[LDA on PBEsol geometries] W [Im-3m], randomly placed Zn atoms on W sites, 3.0 per 100 lattice sites: N(E_F) = 0.45 states/(eV atom)
[r²SCAN on PBEsol geometries] CoSi₂ (cobalt disilicide) [Fm3̄m], randomly placed Ag atoms on Co sites, 5.8 defects per 100 lattice sites, i.e. 17% of the Co sublattice: N(E_F) = 0.24 states/(eV atom)
[PBEsol + non-self-consistent spin-orbit coupling on rescaled r²SCAN geometries] PdSi (palladium monosilicide) [Pnma], free-standing 0.61 nm thick (001) film, 8 atomic layers thick, Si surface and Pd subsurface layers on each side, 0.73 Å apart before relaxation: N(E_F) = 0.433 states/(eV atom)